Crystal & Symmetry & Case & Theory & Remark & Charge-state transition level (-1/+1) referenced to the VBM [eV] & Charge-state transition level (-1/+1) under the CBM [eV] \\
\hline
AgZnPS$_4$ & Pna2$_1$ & H at an interstitial site (H$_{i}$) & HSE06 & further charges may be stable & 1.94 & 1.45 \\